Crystal & Symmetry & Method & Random-phase approximation energy of formation relative to the DFT value [eV atom⁻¹] \\
\hline
chalcopyrite CuGaTe$_{2}$ & - & derived from VASP (r2SCAN) and from the RPA on formation and cohesion (on r2SCAN's orbitals) & -0.043 \\
antifluorite Cu$_{2}$Te & - & derived from VASP (r2SCAN) and from the RPA on formation and cohesion (on r2SCAN's orbitals) & -0.109 \\
LaMgAg & P-62m & derived from VASP (r2SCAN) and from the RPA on formation and cohesion (on r2SCAN's orbitals) & 0.041 \\
Sc$_{2}$GeSe & R$\bar{3}$m & derived from our DFT code (r2SCAN) and from the RPA on formation and cohesion (on r2SCAN's orbitals) & 0.064 \\
ZrTi$_{2}$Ni & Cmcm & derived from VASP (r2SCAN) and from the RPA on formation and cohesion (on r2SCAN's orbitals) & 0.041 \\
TiRuAs & Ima2 & derived from VASP (r2SCAN) and from the RPA on formation and cohesion (on r2SCAN's orbitals) & 0.04 \\
ScAl3N4 & Amm2 & derived from VASP (r2SCAN) and from the RPA on formation and cohesion (on r2SCAN's orbitals) & 0.055 \\
Rh$_{3}$Pb$_{2}$Se$_{2}$ & R$\bar{3}$m & derived from ABINIT (r2SCAN) and from the RPA on formation and cohesion (on r2SCAN's orbitals) & 0.018 \\